Calculated properties

compound & space group & system & method & remark & result \\
\hline
L21 AlCu2Ti & - & Pt_Al, 1/8 substitution & DFT (PBEsol) & - & density of states within about 0.4 eV of the Fermi level 0.407 states/eV per atom \\
TaNb7Ru & Imm2 & - & BEEF-vdW & - & density of states within about 0.4 eV of the Fermi level 1.020 states/eV per atom \\
Ag2Pd9Cr & P4/mmm, #123 & Li_Pd (site 1 of 4), 1/18 substitution & HISS & not the ground state & density of states within about 0.4 eV of the Fermi level 0.345 states/eV per atom; spin polarisation near the Fermi level 21.28 %; net spin moment of the cell 4.937 μB; largest spin moment on one atom 3.685 μB \\
SnLa6Ge & P4/mmm, #123 & - & hybrid DFT (HSE06) & - & density of states within about 0.4 eV of the Fermi level 0.990 states/eV per atom \\
Al8V4Sc & I4/mmm, #139 & Vac_V[0], calculated in a cell of 26 atoms & DFT (PBEsol) & - & density of states within about 0.4 eV of the Fermi level 0.780 states/eV per atom \\
InCu2Au & I-4m2, #119 & - & DFT (r2SCAN) & - & density of states within about 0.4 eV of the Fermi level 0.279 states/eV per atom \\
Ti6Pt7Al16 & Fm-3m & Ni substituting for Pt (site 1 of 2), 1 in 7 & hybrid DFT (HSE06) & - & density of states within about 0.4 eV of the Fermi level 0.238 states/eV per atom \\
2H-NbS2 & - & - & HSE06+D3(BJ) & - & density of states within about 0.4 eV of the Fermi level 0.628 states/eV per atom \\
Sn8AgCu & C222, #21 & - & DFT (PBEsol) & - & density of states within about 0.4 eV of the Fermi level 0.442 states/eV per atom; highest zone-centre vibration of the computed cell 158.1 cm⁻¹; energy of mixing from AgSn4 and CuSn4 in the Ccce structure 0.630 meV/atom \\
Mn4UP2 & P4_2/mnm, #136 & - & DFT (LDA) & - & density of states within about 0.4 eV of the Fermi level 1.465 states/eV per atom \\
Al2C & P-3m1, #164 & Pb_Al, 1/18 substitution & DFT (PBEsol) & - & density of states within about 0.4 eV of the Fermi level 0.151 states/eV per atom \\
La2YNi2B2N3 & I4/mmm & S substituting for N (next to 1 B), 1 in 15 & rMS-RPBEl & - & density of states within about 0.4 eV of the Fermi level 0.395 states/eV per atom \\
LaPd2GeSb & Cmme & Pb substituting for Ge, 1 in 6 & optB88-vdW & - & density of states within about 0.4 eV of the Fermi level 0.461 states/eV per atom \\
Ag7Pt5 & Pm, #6 & - & hybrid DFT (HSE06) & - & density of states within about 0.4 eV of the Fermi level 0.325 states/eV per atom \\
RuTiSi & Pnma, #62 & Hf_Ti, 1/8 substitution & MS1 & - & density of states within about 0.4 eV of the Fermi level 0.404 states/eV per atom \\
Hf6NiTe2 & P31m & Se substituting for Te, 1 in 6 & DFT (PBEsol) & - & density of states within about 0.4 eV of the Fermi level 0.636 states/eV per atom \\
In3AsSb2 & Cm, #8 & As_Sb[0] (next to 5 In and 1 Sb), calculated in a cell of 24 atoms & hybrid DFT (HSE06) & - & density of states within about 0.4 eV of the Fermi level 0.293 states/eV per atom \\
Zn3Pt & Pm-3m, #221 & - & vdW-DF2 & - & density of states within about 0.4 eV of the Fermi level 0.339 states/eV per atom \\
Zr2Mo6S15Cl & P1 & - & HSEsol & - & density of states within about 0.4 eV of the Fermi level 0.149 states/eV per atom \\
MoTaS2Se2 & - & atomically thin sheet & DFT (r2SCAN) & - & density of states within about 0.4 eV of the Fermi level 0.469 states/eV per atom \\
AlCu3Co2Ni6 & Immm, #71 & - & DFT (PBEsol) & - & density of states within about 0.4 eV of the Fermi level 1.093 states/eV per atom; spin polarisation near the Fermi level -48.67 %; largest spin moment on one atom 1.489 μB; energy of mixing from Ni6Cu5Al and Ni6Co5Al in the Immm structure 28.72 meV/atom \\
Ga2Zr5C3 & C2/m, #12 & Ti_Zr (site 1 of 3), 1/15 substitution & SG4 & - & density of states within about 0.4 eV of the Fermi level 0.341 states/eV per atom \\
Pd9Te16N2 & P1, #1 & pair in the middle configuration & DFT (PBEsol) & - & density of states within about 0.4 eV of the Fermi level 0.479 states/eV per atom; interaction energy of the pair (negative for attraction) -0.257 eV \\
GaPd2CaGe & P4/nmm, #129 & - & optB88-vdW & - & density of states within about 0.4 eV of the Fermi level 0.528 states/eV per atom \\